First-principles data

[PBE0-D3(BJ)] gaseous La(iPr-fmd)3, iPr-fmd: N,N'-diisopropylformamidinato: La-N distance (centre to ligand) = 2.512 Å, intrinsic atomic orbital charge on the central La = 1.24 e, Bader charge on the central La = 2.21 e